Simulation summary

Calculations on a (110)-oriented surface of K5H3F2 (C2/m) (film 14.6 angstroms in thickness) with LDA yield an ionization potential of 3.68 eV.

With r²SCAN+D3(BJ)-ATM, we obtain for a (010)-oriented surface of Mg2Cd2S3Se (Cm) (film 8.2 angstroms in thickness) an ionization potential of 6.39 eV.

With HSE06, we obtain for a (11-20)-oriented surface of Ga2AlBAs4 (R3m) (film 3.9 angstroms in thickness) an ionization potential of 5.88 eV.

With TASK, we obtain for a (11-20)-oriented surface of ordered In0.6Al0.4Sb (R3m) (film 9.0 angstroms in thickness) an ionization potential of 4.91 eV.

With SCAN+rVV10, we obtain for a (11-20)-oriented surface of CsSnSb (P63mc) (film 9.0 angstroms in thickness) an ionization potential of 3.41 eV.

Calculations on a 2D sheet of TiSn2S2Se4 (C2/m) (1L nanosheet) with r²SCAN+D3(BJ) yield an ionization potential of 5.99 eV.

With HSE06, we obtain for a (100)-oriented surface of Rh2O3(II) (film 10.8 angstroms in thickness) an ionization potential of 5.53 eV.

Calculations on a (100)-oriented surface of Ca2BiF (P21/c) (film 8.8 angstroms in thickness) with r²SCAN+D3(BJ)-ATM yield an ionization potential of 3.16 eV.

With r²SCAN+rVV10, we obtain for a (11-20)-oriented surface of CsPbBiCl6 (P312) (film 14.6 angstroms in thickness) an ionization potential of 6.97 eV.

Calculations on a (10-11)-oriented surface of GeSi5 (R32) (11.1 Å film with H-terminated surfaces) with TASK yield an ionization potential of 4.75 eV.

With rev-vdW-DF2, we obtain for a (100)-oriented surface of RuPS (P21/c) (film 16.0 angstroms in thickness) an ionization potential of 5.47 eV.

With HSE06, we obtain for a (001)-oriented surface of ZnVO3 (P-1) (film 15.0 angstroms in thickness) an ionization potential of 6.65 eV.

With optB88-vdW, we obtain for a sheet of TiSnPt2Se8 (Cm) (1 layer) an ionization potential of 5.62 eV.

With LAK, we obtain for the (100) surface of SrHF (P4/nmm) (14.3 Å film) an ionization potential of 4.24 eV.

Calculations on a (010)-oriented surface of Gd2Si2O7 (P21/c) (film 11.0 angstroms in thickness) with PBEsol yield an ionization potential of 6.04 eV.

With LDA, we obtain for a (100)-oriented surface of CaPtH4 (Immm) (film 7.7 angstroms in thickness) an ionization potential of 5.62 eV.

Calculations on a (100)-oriented surface of MgZn2S3 (I-4m2) (film 3.8 angstroms in thickness) with r²SCAN+D4 yield an ionization potential of 6.52 eV.

Calculations on a (010)-oriented surface of MgSnZn2O4 (Cm) (film 8.4 angstroms in thickness) with SG4 (remark: doubtful: the cells may differ in a second way, such as a distortion that only some of them made, so their differences needn't come from the stated change) yield an ionization potential of 4.05 eV.

Measurements on LiI (Fm-3m) find an ionisation energy of 7.3 eV (photoemission threshold). With LDA, we obtain for a (110)-oriented surface of rock-salt LiI (film 8.4 angstroms in thickness) an ionization potential of 6.17 eV.

Calculations on a Br dopant on a Cl site in a sheet of TaGaOCl4 (1 in every 16 substituted) with r²SCAN+SOC yield an ionization potential of 7.16 eV.

With PBEsol, we obtain for a (100)-oriented surface of Li2SnO3 (Cmc21) (film 10.1 angstroms in thickness) an ionization potential of 6.20 eV.

Experimentally, SnO2 (P42/mnm) has an ionisation energy of 7.9 eV. Calculations on the (110) surface of alpha-PbO2-type SnO2 (Pbcn) (7.3 Å film) with PBEsol yield an ionization potential of 7.34 eV.

Calculations on a (100)-oriented surface of Ca2Zr3O8 (C2/m) (film 5.2 angstroms in thickness) with SG4 yield an ionization potential of 4.11 eV.

With HSE06, we obtain for the (100) surface of HoVO4 (I41/amd) (3.6 Å film) an ionization potential of 8.12 eV.